Simulation summary

Compound	Case	Method	Remark	Mean length of the Sn atom's bonds to the host (in the third atomic layer (under a dimer row)) [Å]
clean 2×1-reconstructed Si(001) with two top layers of Ge	neutral Sn atom on Si's site, 2.36 nm² cell	r²SCAN+rVV10	includes a rearrangement of the surface	2.78